Simulation summary

With harmonic transition-state theory on rev-vdW-DF2, we obtain for the loss of one H atom from adsorbed CH$_{3}$CH$_{2}$OH to the Ir(111) surface, leaving CH$_{3}$CHOH* and H*, at a CH$_{2}$CHCH$_{2}$ precoverage of 2.9 per nm² (1.03 nm² of surface per periodic cell) (remark: this method missed its lab check on clean surfaces' barriers) a log10(k$_{f}$/s⁻¹) at 200 °C of 4.4, a log10(k$_{f}$/s⁻¹) at 300 °C of 5.7, a log10(k$_{f}$/s⁻¹) at 400 °C of 6.6 and a log10 k$_{b}$ (s⁻¹ per site, unit coverages) at 300 °C of 4.6. With harmonic transition-state theory on RPBE//rev-vdW-DF2, we obtain for the reaction Rh(MeCp)(chd)* → Rh(cyclo[C(CH2)CHCHCHCH])(chd)* + H* on Rh(111) precovered with 10.2 H per nm² (1.57 nm² cell, chd: 1,3-cyclohexadiene) (remark: may be too fast, as any rise to the separated fragments isn't counted; the reactant is unbound in this method, so this means little) a log10(k$_{f}$/s⁻¹) at 200 °C of 5.9, a log10(k$_{f}$/s⁻¹) at 300 °C of 7.1 and a log10(k$_{f}$/s⁻¹) at 400 °C of 8.0.